Computed values

formula & symmetry & case & functional & remark & result \\
\hline
Co4Ge4TaV3 & Cm, #8 & - & DFT (PBEsol) & - & electronic DOS in a window of about ±0.4 eV centered on the Fermi energy 0.815 states/eV per atom; energy relative to the ordered Pm structure 3.394 meV per atom \\
UCoP2 & P4/nmm & +3% uniaxial strain along [001] & LDA+SOC & - & net magnetization 0.3 μB/atom \\
NaHCl2 & Pnnm & +4.5% uniaxial strain along [010] & TASK & - & directional harmonic mean hole mass ⟨1/m_h*⟩⁻¹ 1.869 m_e \\
Al4GaN8Sc3 & Cm, #8 & -2% biaxial strain in the (010) plane & DFT (PBEsol) & - & calculated energy gap 3.2 eV \\
Cu2LaLuO5 & Cm, #8 & +1.2% uniaxial strain along [010] & PBEsol+DMFT & - & long-time d-shell moment in the paramagnet (maximum over sites) 0.382 μB; maximum instantaneous local moment of a d shell 0.909 μB; quasiparticle mass enhancement 1.839 \\
C8H6N2O2Te4 & P-1, #2 & +1.5% biaxial strain in the (010) plane & r2SCAN+D3(BJ) & - & longest center-to-vertex distance in the Te coordination polyhedron 2.089 Å; out-of-plane strain ε_⊥ for the (010) orientation -0.997 % \\
Cs6OTe2 & P-3m1, #164 & at 0.5 GPa & DD-r2SCANH & - & optical absorption threshold at 10 per micron 3.881 eV; reflectance R at λ = 589 nm 11.63 %; refractive index at 589 nm 2.035; extinction coefficient at 589 nm 0.000; refractive index at 193 nm 1.908; extinction coefficient at 193 nm 1.368 \\
In6S2Te7 & C2/m, #12 & - & PET-MAD-S 1.6 (machine-learned potential) & without LO-TO splitting & highest optical phonon frequency at Γ 279 cm⁻¹ \\